CrF3 (R-3c)
functional: B3LYP
formation energy: -3.18 eV per atom
observed: formation enthalpy -265.2 kcal/mol (298 K)

BaMnO3 (P63mc), on the r2SCAN+U structure
functional: G0W0 from HSE06
calculated least direct gap: 4.63 eV

Y3Fe5O12 (Ia-3d)
functional: PBE
net magnetic moment: 0.25 μB per atom
observed: saturation moment per atom 0.2508 μB (garnet, single crystal, 2 K, extraction magnetometry)

NiSO4 (nickel sulfate) (Cmcm, no. 63)
functional: rev-vdW-DF2
spin moment of Ni: 1.57 μB
observed: ordered moment 2.1 μB (orthorhombic, for Ni, 4.2 K)